{"formula": "beta-gallia", "case": "complex of a gallium-site vacancy and hafnium substituting for gallium, charge -1, spin 1/2, on the Ga site with 4 O at a mean 1.84 Å and the Ga site with 4 O at a mean 1.84 Å, about Cs symmetry, nucleus: Ga with 4 O at 1.83 to 1.86 Å, 3.27 Å from the atom with the most spin, mean of 2 alike", "xc": "HSE06", "remark": "this charge is never the stable one", "quadrupole coupling eQVzz/h of ⁶⁹Ga [MHz]": 13.7, "field-gradient asymmetry η": 0.69, "net spin on the atom (in its Voronoi cell) [electrons]": -0.001}
{"formula": "gallium(III) nitride (GaN)", "case": "iridium substituting for gallium, charge 0, spin 1, about Cs symmetry, nucleus: Ga with 4 N at 1.91 to 1.95 Å, 3.25 Å from the atom with the most spin, mean of 2 alike", "xc": "DD-PBE0 on HSE06 geometries", "quadrupole coupling eQVzz/h of ⁶⁹Ga [MHz]": -4.64, "net spin on the atom (in its Voronoi cell) [electrons]": 0.016}